Task: estimate the HSE06 hybrid DFT result for tetragonal AgBa<sub>4</sub>LiNa<sub>2</sub>Te<sub>4</sub>F<sub>4</sub> (P-4m2).
Answer: theoretical band gap with SOC 2.04 eV

Task: estimate the HSEsol result for triclinic InMg<sub>11</sub>Se<sub>8</sub>S<sub>4</sub> (P1).
Answer: theoretical band gap with SOC 1.37 eV and signed distance to the hull of all other phases (positive above) 83 meV/atom

Q: What does HSE06 hybrid DFT give for cubic Al<sub>4</sub>InNa<sub>3</sub>Rb<sub>8</sub>F<sub>24</sub> (Pm-3m)?
A: The theoretical band gap with SOC is 5.10 eV.

Q: What does HSEsol give for orthorhombic Cu<sub>7</sub>BiK<sub>40</sub>O<sub>16</sub>Se<sub>8</sub> (Fmm2)?
A: The theoretical band gap with SOC is 1.78 eV, the theoretical density is 2.69 g/cm^3 and the signed distance to the hull of all other phases (positive above) is 18 meV/atom.

Q: What does HSE06 hybrid DFT give for monoclinic Sn<sub>5</sub>Hf<sub>18</sub>PdO<sub>48</sub> (C2)?
A: The theoretical band gap with SOC is 3.54 eV.

Task: estimate the HSE06 hybrid DFT result for KLi3In4Te8 (P-4).
Answer: theoretical band gap with SOC 1.86 eV

Task: estimate the r2SCANh result for monoclinic Al<sub>8</sub>Bi<sub>22</sub>AgLaO<sub>48</sub> (Pm).
Answer: theoretical band gap with SOC 1.60 eV, theoretical density 8.03 g/cm^3 and signed distance to the hull of all other phases (positive above) 101 meV/atom

Task: estimate the HSEsol result for Cs24Sn7As2Te23 (P1).
Answer: theoretical band gap with SOC 0.65 eV

Q: What does HSE06 hybrid DFT give for triclinic AuLu<sub>23</sub>Ba<sub>12</sub>O<sub>48</sub> (P1)?
A: The theoretical band gap with SOC is 2.91 eV.

Task: estimate the HSE06 hybrid DFT result for triclinic Al<sub>2</sub>In<sub>2</sub>CuF<sub>15</sub> (P-1).
Answer: theoretical band gap with SOC 3.74 eV

Task: estimate the HSE06 hybrid DFT result for monoclinic Zr<sub>6</sub>Hf<sub>6</sub>Mg<sub>2</sub>CaLi<sub>18</sub>N<sub>24</sub> (C2/m).
Answer: theoretical band gap with SOC 2.00 eV

Q: What does HSEsol give for Zn24Be7SiTe32 (P-43m)?
A: The theoretical band gap with SOC is 1.50 eV, the theoretical density is 5.57 g/cm^3 and the signed distance to the hull of all other phases (positive above) is 44 meV/atom.